According to DFT (PBEsol), LiNbRuGe [F-43m] has a bulk modulus of 183 GPa.
At the r2SCAN meta-GGA level, NaLiCoS2 [Cm] shows a bulk modulus of 45 GPa.
At the PET-OMat-S (machine-learned potential) level, KMg4Bi3 [P4/mmm] shows a bulk modulus of 20 GPa.
According to MACE-MPA-0 (machine-learned potential), EuMg2 [P6/mmm] (remark: doubtful: it relaxed to a cell whose proportions differ from the given one's by over 8%) has a bulk modulus of 24 GPa.
At the MACE-MPA-0 (machine-learned potential) level, Ti2W3Ni [C2] (remark: doubtful: the cell is unstable against strain in DFT) shows a bulk modulus of 226 GPa.
According to DFT (PBEsol), Ga2Al4AsSb5 [P3m1] has a bulk modulus of 56 GPa.
At the DFT (PBEsol) level, Ti2Nb3Ni5 [P4/mmm] shows a bulk modulus of 142 GPa.
At the HSE06 hybrid DFT level, ScTi2B6 [P6/mmm] (using the ScV2B6 cell parameters) shows a bulk modulus of 318 GPa.